crystal & system & functional & Wiberg bond order from Nb to the ligand's alcohol O & lowest Wiberg bond order from Nb to the ligand's carboxyl O & highest Wiberg bond order from Nb to the ligand's carboxyl O & lowest Wiberg bond order from Nb to hydroxide & highest Wiberg bond order from Nb to hydroxide \\
\hline
neutral complex [Nb(C₆H₆O₇)(OH)₃] in water & distorted octahedral, singlet, ligand bound by 1 alcohol O and 2 carboxyl O, protonated at carboxyl O ×2; ligand, in any protonation state: citrate & ωB97M-V/SMD//B3LYP-D4 with no outer waters & 0.74 & 0.24 & 0.48 & 0.97 & 1.01 \\